Calculated properties

Crystal  Case  Theory  Remark  Ground-state partial charge on W from Bader analysis [e]  W Bader charge (core-hole state, incl. hole charge) [e]
W(110), with half a layer of O in threefold hollows (2×1)  surface W atom (bonded to H, O and 10 W, and to S of the adsorbate; 1.1 Å below the adsorbate-free surface's top heavy atom) beside reacted EtSH (split into C2H5S (on W) and H (on W)), coverage 0.88 per nm²  r2SCAN on r2SCAN+rVV10 geometries  other products may be lower  0.69  0.12